DFT results

Calculations on H at an interstitial site next to substitutional In on the Hf site in monoclinic hafnium oxide in P21/c, No. 14 (overall spin moment 1 μB when the defect charge is +1, 0 μB when it is 0) with HSE06 (remark: the host also self-traps holes; such energies were too low in their lab check) yield a vertical photoionization energy (hole release from charge +1) of 1.94 eV.